HSE06 ΔSCF on r2SCAN+rVV10 geometries gives a Pt atom (bonded to 8 C) of intact adsorbed Pt(MeCp)Me3 on bare α-Al2O3(0001) (coverage 0.73 per nm²) (remark: not checked against measurements; less sure for a transition metal in a compound) a core-level Pt 4f7/2 binding-energy shift (relative to Pt bonded to 8 C in gaseous Pt(MeCp)Me3) of 0.16 eV. RPBE ΔSCF on r2SCAN+rVV10 geometries predicts that a Pt atom (bonded to 6 C) of gaseous (1,5-cyclooctadiene)dimethylplatinum (PtMe2(cod)) (molecule in vacuo) (remark: its lab check passed, but lacked some of these elements; less sure for a transition metal in a compound) has a core-level Pt 4f7/2 binding-energy shift (relative to Pt bonded to 8 C in gaseous Pt(MeCp)Me3) of -0.73 eV. PBEsol ΔSCF on r2SCAN+rVV10 geometries gives a Pt atom (bonded to 6 C, and to Ru of the surface) of intact adsorbed Pt(MeCp)Me3 on adsorbate-free Ru (0001) facet (θ = 0.99 nm⁻²) (remark: not checked against measurements; partly dissociated, with a bond stretched by over 18%; at best metastable, as a reacted form is lower; less sure for a transition metal in a compound) a core-level Pt 4f7/2 binding-energy shift (relative to Pt bonded to 8 C in gaseous Pt(MeCp)Me3, after adding the adsorbate-free surface's work function) of -0.76 eV. r2SCAN ΔSCF on r2SCAN+rVV10 geometries gives a Pt atom (in C8H13Pt; bonded to 7 C, and to Si of the surface) of reacted Pt(MeCp)Me3 (split into C8H13Pt (on Si) and CH3 (on Si)) on clean NiSi(010) (Pnma setting, b the shortest axis) (θ = 0.89 nm⁻²) (remark: not checked against measurements; the thin slab distorts; the surface is metastable, as it has a lower form; other products may be lower; less sure for a transition metal in a compound) a core-level Pt 4f7/2 binding-energy shift (relative to Pt bonded to 8 C in gaseous Pt(MeCp)Me3, after adding the adsorbate-free surface's work function) of -0.95 eV, an initial-state part of the Pt 4f7/2 shift (relative to Pt bonded to 8 C in gaseous Pt(MeCp)Me3, after adding the adsorbate-free surface's work function) of 1.28 eV and a final-state (screening) part of the Pt 4f7/2 shift (relative to Pt bonded to 8 C in gaseous Pt(MeCp)Me3, after adding the adsorbate-free surface's work function) of -2.23 eV.